- Al(C$_2$H$_5$)F$_2$* on Al-terminated Al$_3$Ta(110): rev-vdW-DF2 closest Al(ads)–Ta(surf) contact 2.82 angstrom, minimum Al(ads)-Al(surf) bond distance 2.85 angstrom, closest F(ads)–Al(surf) contact 1.89 angstrom, Al-C bond length of the adsorbed species 1.97 angstrom, d_C–C of the adsorbed species 1.53 angstrom, Al-F bond length of the adsorbed species 1.86 angstrom